Calculated properties

harmonic transition-state theory on r2SCAN+rVV10//rev-vdW-DF2 run on reaction Rh(acac)(cod)* → Rh(acac)* + cod* on Rh(111) precovered with 10.2 H per nm², 1.57 nm² cell, acac: acetylacetonate, cod: 1,5-cyclooctadiene (remark: the same calculation in rev-vdW-DF2 missed its lab check on clean surfaces' barriers; only an estimate, as no saddle converged; the slab's lower magnetic state isn't used; may be too fast, as any rise to the separated fragments isn't counted) finished: log₁₀ of the forward rate constant kf (s⁻¹) at 200 °C = -6.6, log₁₀ of the forward rate constant kf (s⁻¹) at 300 °C = -2.6, log₁₀ of the forward rate constant kf (s⁻¹) at 400 °C = 0.2, decadic logarithm of the reactive sticking coefficient at 300 °C in the absence of blocking by the layer = 0.0
HSE06 run on interstitial H near the interface of Al2O3 on cation-terminated In0.5Ga0.5As(001), 0.6 Å into the amorphous Al2O3 from interface 1, the upper cation-terminated (001) face of In0.5Ga0.5As against Al2O3, bonded to 1 O at charge +1, bonded to 1 O at charge -1 (remark: one site in one model) finished: net spin magnetic moment in charge state +1 = 0.00 μ_B, nearest-neighbor distance of the H atom, to O, charge state +1 = 0.968 Å, Q(H) from IAO analysis, charge state +1 = 0.40 e
HSE06 run on interstitial Si near the interface of SiO2 on Si3N4, 2.3 Å into the amorphous Si3N4 from interface 1, bonded to 2 N at charge +2, bonded to 1 N + 3 Si at charge -2 (remark: one site in one model; the glass itself may hold the carrier; its rebonding leaves an atom further out short of a bond; not converged with the cell's size; this method missed its lab check) finished: (+2/+1) charge transition level above the a-Si3N4 VBM = 0.85 eV, depth of the (+2/+1) defect level below the conduction band edge of amorphous Si3N4 = 3.59 eV, (+2/+1) charge transition level above the a-SiO2 VBM = 3.27 eV, depth of the (+2/+1) defect level below the conduction band edge of amorphous SiO2 = 4.20 eV
optB88-vdW//rev-vdW-DF2 run on CH3N(ads) → CH3(ads) + N(ads) on Al-terminated NiAl(100) (remark: not checked against measurements) finished: reaction energy with each species adsorbed separately = -0.91 eV
HSE06-D3(BJ)//r2SCAN+rVV10 run on hydroxylated α-Al2O3(0001) with 15.3 bridging OH/nm², reaction O-H* + SiMe3(OMe) → O-SiMe3* + MeOH (first ligand exchange), in-plane supercell area 1.37 nm² (remark: r2SCAN+rVV10 missed its lab check on barriers; the path ends above the lowest product, and the step's own rise may be far lower) finished: overall activation energy, largest rise from any state to a later one, with desorption included = 2.24 eV
ωB97X-D3(BJ) run on gaseous TiCl3(dmp), name: trichloro(3-dimethylaminopropyl)titanium finished: θ(C–Ti–N) = 77 degrees, θ_min(Cl–Ti–Cl) = 97 degrees, widest Cl–Ti–Cl angle = 119 degrees, Cl-Ti-N bond angle (min.) = 85 degrees, widest Cl–Ti–N angle = 164 degrees
LC-ωPBE-D3(BJ)/SMD//B3LYP-D4 with no outer waters run on aqueous conversion of [WO3(C2H3NO2)]²⁻ (distorted trigonal bipyramidal, singlet, ligand bound by 1 O on N and 1 carbonyl O) to [WO3(C2H4NO2)(OH)]²⁻ (octahedral, singlet, ligand bound by 1 O on N and 1 carbonyl O, protonated at amide N), balanced by liquid water; ligand, in any protonation state: acetohydroxamate (remark: not checked against measurements) finished: standard-state Gibbs free energy change (25 °C) = 18.9 kJ mol⁻¹
r2SCAN run on Cl at the coincidence interface of Ru(0001) with Ta-terminated WC-type TaN(0001), most stable interstitial site, one solute atom per 1.01 nm², matched at 16:13 surface cells, rotated by 13.9°, TaN strained by 2.2% and 2.2% (remark: not checked against measurements; an idealized interface, with no sites tried inside the TaN) finished: segregation energy from substitutional solution in bulk ruthenium (negative when the solute is bound) = -0.88 eV
r2SCAN run on a-InZnO (In:Zn = 1:2), O atom (of a hydroxyl; neighbours In at 2.18 Å (which has 6 O), In at 2.19 Å (6 O); H at 0.967 Å; 0.97 Å from the defect) at an O vacancy holding two H (charge +2; as one H on metal and a hydroxyl; the missing O was bonded to 2 In and 2 Zn; nearest metals Zn at 1.9 Å, In at 2.4 Å, Zn at 2.7 Å, In at 2.7 Å and Zn at 3.1 Å) (remark: not checked against measurements; a learned potential made the glass; without the cell's charged background, about 0.2 eV higher per unit of positive charge; with the core hole its sign may differ) finished: initial-state O 1s binding energy relative to the average for oxygen in the defect-free film = 0.75 eV, initial-state contribution to the O 1s binding energy shift, referenced to the same atom with no defect present = 1.29 eV
r2SCAN run on zinc blende GaN with Li on 16.7% of the cation sites and Nb on 16.7% of the cation sites, stress-free, one quasi-random Ga32Li8Nb8N48 cell (remark: not checked against measurements) finished: a-axis lattice constant = 4.569 Å
DD-RSH-CAM run on rhombohedral molybdenum disulfide, Ru_i (remark: a lower state may be missing; a charge may not be stable; this method missed its lab check on levels) finished: classical nonradiative multiphonon (NMP) barrier for electron capture in charge state +1 = 1.11 eV
binary-encounter-Bethe (BEB) theory on G0W0 levels//ωB97X-D3(BJ) run on gaseous Ir(Me-amd)(CO)2, name: dicarbonyl(N,N'-dimethylacetamidinato)iridium (remark: not checked against measurements) finished: total electron-impact ionization cross section Q_ion(8 eV) = 0.0768 Å², total electron-impact ionization cross section Q_ion(10 eV) = 1.06 Å², total electron-impact ionization cross section Q_ion(12 eV) = 2.55 Å², total electron-impact ionization cross section Q_ion(15 eV) = 5.11 Å², total electron-impact ionization cross section Q_ion(20 eV) = 11.0 Å², total electron-impact ionization cross section Q_ion(30 eV) = 19.7 Å²